{"compound": "lanthanum silver cadmium phosphide (LaAgCdP2)", "space_group": "P3m1", "system": "neutral antisite phosphorus on the cadmium sublattice, 30-atom supercell, elemental reference states", "method": "DFT-LDA", "remark": "doubtful: it includes the strain energy of another functional's geometry", "E_f [eV]": 2.24}
{"compound": "Mg1 Pb3 S2 Se2", "space_group": "Pmm2", "system": "neutral missing lead atom (site 1 of 3), 32-atom supercell, elemental reference states", "method": "MS-B86bl", "remark": "doubtful: it includes the strain energy of another functional's geometry", "E_f [eV]": 1.84}
{"compound": "indium aluminum arsenide (In2Al5As7)", "space_group": "Cm", "system": "neutral antisite indium on the arsenic sublattice (site 7 of 7), 42-atom supercell, elemental reference states", "method": "r²SCAN", "E_f [eV]": 3.55}
{"compound": "calcium palladium silicide (Ca2Pd2Si)", "space_group": "Fdd2", "system": "neutral missing silicon atom, 30-atom supercell, elemental reference states", "method": "r2SCAN+SOC", "remark": "doubtful: it includes the strain energy of another functional's geometry", "E_f [eV]": 2.51}
{"compound": "niobium gallium carbide (Nb2GaC)", "space_group": "R-3m", "system": "neutral missing niobium atom, 28-atom supercell, elemental reference states", "method": "rMS-RPBEl", "remark": "doubtful: it includes the strain energy of another functional's geometry", "E_f [eV]": 2.91}
{"compound": "hafnium tantalum niobium carbide (HfTa4Nb2C7)", "space_group": "C2/m", "system": "neutral missing carbon atom (next to 2 Nb and 4 Ta), 28-atom supercell, elemental reference states", "method": "r2SCAN-L", "remark": "doubtful: it includes the strain energy of another functional's geometry", "E_f [eV]": 0.73}
{"compound": "ordered GaAs0.5Sb0.5", "space_group": "P21", "system": "neutral missing antimony atom, 32-atom supercell, elemental reference states", "method": "SOGGA", "remark": "doubtful: it includes the strain energy of another functional's geometry", "E_f [eV]": 0.92}
{"compound": "sodium tantalum nitride (NaTaN2)", "space_group": "I-42d", "system": "neutral missing sodium atom, 32-atom supercell, elemental reference states", "method": "r²SCAN", "E_f [eV]": 3.74}
{"compound": "intermetallic LaTa2Ir2", "space_group": "I4/mmm", "system": "neutral missing lanthanum atom, 25-atom supercell, elemental reference states", "method": "optB88-vdW", "remark": "doubtful: it includes the strain energy of another functional's geometry", "E_f [eV]": 4.04}
{"compound": "ordered Y3Sc0.5In0.5N4", "space_group": "P2/m", "system": "neutral missing yttrium atom (site 3 of 4), 32-atom supercell, elemental reference states", "method": "HSE", "remark": "doubtful: it includes the strain energy of another functional's geometry", "E_f [eV]": 10.92}
{"compound": "Ti3Te2", "space_group": "I4/mmm", "system": "neutral Te-on-Ti antisite (9-fold site), 45-atom cell, Ti-rich", "method": "r2SCAN+D3(BJ)", "E_f [eV]": 2.11}
{"compound": "TaW3S7Te", "space_group": "P1", "system": "neutral S vacancy (site 5 of 7), 24-atom cell, from the pure elements", "method": "r²SCAN", "remark": "doubtful: it includes the strain energy of another functional's geometry", "E_f [eV]": 3.31}
{"compound": "C3S (Ca3SiO5)", "space_group": "P63mc", "system": "neutral missing oxygen atom (site 3 of 3), 36-atom supercell, elemental reference states", "method": "GGA-PBEsol", "E_f [eV]": 5.86}
{"compound": "Ac2 Mn1 O2 Se2", "space_group": "P-1", "system": "neutral oxygen interstitial, 28-atom supercell, elemental reference states", "method": "r²SCAN", "E_f [eV]": -1.05}
{"compound": "Ge5 Si1 Sn6", "space_group": "P3m1", "system": "neutral missing tin atom (site 6 of 6), 36-atom supercell, elemental reference states", "method": "HSE", "remark": "doubtful: it includes the strain energy of another functional's geometry", "E_f [eV]": 1.14}
{"compound": "ordered SrZn2In0.5Al1.5", "space_group": "P-4m2", "system": "neutral missing aluminum atom (4-fold site), 30-atom supercell, elemental reference states", "method": "BEEF-vdW", "remark": "doubtful: it includes the strain energy of another functional's geometry", "E_f [eV]": 1.01}
{"compound": "thallium mercury selenide (Tl2HgSe2)", "space_group": "P21/c", "system": "neutral missing selenium atom, 30-atom supercell, elemental reference states", "method": "HSE", "remark": "doubtful: it includes the strain energy of another functional's geometry", "E_f [eV]": 0.95}
{"compound": "ordered PtS0.25Se1.25Te0.5", "space_group": "P1", "system": "neutral antisite platinum on the tellurium sublattice (site 1 of 2), 24-atom supercell, elemental reference states", "method": "rev-vdW-DF2", "remark": "doubtful: it includes the strain energy of another functional's geometry", "E_f [eV]": 1.07}
{"compound": "O8 Si3 Zr1", "space_group": "Cmmm", "system": "neutral missing silicon atom (site 2 of 2), 24-atom supercell, elemental reference states", "method": "AM05", "remark": "doubtful", "E_f [eV]": 11.97}
{"compound": "silver aluminum oxide (AgAlO2)", "space_group": "I-42d", "system": "neutral silver interstitial, 32-atom supercell, elemental reference states", "method": "AM05", "remark": "doubtful: it includes the strain energy of another functional's geometry", "E_f [eV]": 3.03}
{"compound": "MgPb2S2Se", "space_group": "I4/mmm", "system": "neutral Pb interstitial, 30-atom cell, from the pure elements", "method": "BEEF-vdW", "remark": "doubtful: it includes the strain energy of another functional's geometry", "E_f [eV]": 2.94}
{"compound": "ordered In0.5Ga0.5As0.25Sb0.75", "space_group": "Pm", "system": "neutral antisite antimony on the gallium sublattice (next to 4 Sb), 32-atom supercell, elemental reference states", "method": "GGA-PBEsol", "E_f [eV]": 1.60}
{"compound": "hafnium iridium germanide (HfIrGe)", "space_group": "Pnma", "system": "neutral iridium interstitial, 24-atom supercell, elemental reference states", "method": "SG4", "remark": "doubtful: it includes the strain energy of another functional's geometry", "E_f [eV]": 3.98}
{"compound": "La2Ir3ZnGe4", "space_group": "C222", "system": "neutral Ir vacancy (5-fold site), 30-atom cell, from the pure elements", "method": "HSE", "remark": "doubtful: it includes the strain energy of another functional's geometry", "E_f [eV]": 1.60}